Calculated properties

Compound & Space group & System & Theory & Lattice constant c [Å] & Density [g/cm³] & Mean distance to the nearest neighbour [Å] & Shortest distance from Co to its first shell of neighbours [Å] & Longest distance from Co to its first shell of neighbours [Å] & Mean transverse strain [%] \\
\hline
Fe6CoPdNi2 & P4mm & +3% uniaxial strain along [100] & DFT (PBEsol) & 15.84 & 8.908 & 2.457 & 2.406 & 2.719 & -1.054 \\